compound & symmetry & case & functional & remark & result \\
\hline
CF$_3$I$_3$Si & C2/m, no. 12 & - & SevenNet-l3i5+D3(BJ) (machine-learned potential) & doubtful: it relaxed to a cell whose proportions differ from the given one's by over 8% & mean atomic volume 28 Å3/atom \\
Rh4CoPtAl6 & P4/mmm & - & PET-OMat-S (machine-learned potential) & - & mean atomic volume 13 Å3/atom \\
PbRu$_2$S$_6$ & P$\bar{3}$1m, no. 162 & under 4 GPa & SCAN+rVV10 & - & calculated E$_g$ 0.0 eV \\
BiGaTeO6 & P312 & - & RPA@r2SCAN & - & heat of formation -1.5 eV/atom \\
BaF$_6$InV & P3m1, no. 156 & spin spiral, turn angle 120° & HSE06 hybrid DFT & - & calculated E$_g$ 3.2 eV \\
alpha-caesium lead bromide & - & ε_[110] = +1%, uniaxial & SCAN & - & calculated E$_g$ 1.9 eV \\
CoFeMnPt & I$\bar{4}$m2, no. 119 & cell parameters taken from MnFeCoNi & GGA-PBEsol & - & total magnetic moment per atom 0.5 μ_B/atom \\
O$_5$SeTi & C2/c, no. 15 & - & r2SCAN meta-GGA & - & mean atomic volume 13 Å3/atom \\
Mn$_2$Sn$_2$U & I4/mmm, no. 139 & - & HSE06 hybrid DFT & not the ground state; doubtful: it includes the strain energy of another functional's geometry & heat of formation -0.1 eV/atom \\
AlB2-type niobium diboride & P6/mmm, no. 191 & +6.75% shear, axes [1$\bar{1}$00] and [11$\bar{2}$0] & r2SCAN meta-GGA & - & N(E) within ~0.2 eV of E$_F$ 0.331 states/eV per atom; Fermi-surface average of v$_F$ 8.341 10⁵ m/s; energy relative to the unstrained structure 32.57 meV per atom; τ 16.65 GPa \\
CaIrO$_6$Rh & P$\bar{3}$1m, no. 162 & - & SevenNet-l3i5 (machine-learned potential) & - & lowest optical phonon frequency at Γ (imaginary shown as negative) 51.72 cm^-1 \\
Cd2SiTe4 & I-42m & - & GGA-PBEsol & doubtful & hole conductivity effective mass (directional harmonic mean) 0.505 m₀ \\
MgHg2S3 & Cc & - & r2SCAN meta-GGA & - & strong-absorption edge at α = 10 × 10⁴ cm⁻¹ 2.470 eV; R(589 nm) 22.39 %; index of refraction n for 589 nm light 2.758; k at 589 nm 0.302; index of refraction n for 193 nm light 2.384; k at 193 nm 1.248 \\
Ag$_2$BaGa$_3$ & P6/mmm, no. 191 & - & v2-sregTM & doubtful & N(E) within ~0.2 eV of E$_F$ 0.407 states/eV per atom \\
AsS$_3$Sn & C2/m, no. 12 & - & rev-vdW-DF2 & doubtful & k at 589 nm 1.373; index of refraction n for 193 nm light 1.475 \\
InLi$_2$Pt & F$\bar{4}$3m, no. 216 & - & PET-OMat-S (machine-learned potential) & - & K$_0$ 71 GPa \\